Calculations on the cross-layer F_SV_S complex in suspended monolayer 2H-MoS<sub>2</sub> with HSE06 (remark: not checked against measurements) yield a formation energy of the neutral defect, referenced to F<sub>2</sub> gas and α-S of 2.26 eV.

With rev-vdW-DF2, we obtain for Te_Se in free-standing monolayer 2H-WSe<sub>2</sub> (remark: not checked against measurements) a neutral formation energy referenced to solid Te and solid Se of 0.83 eV.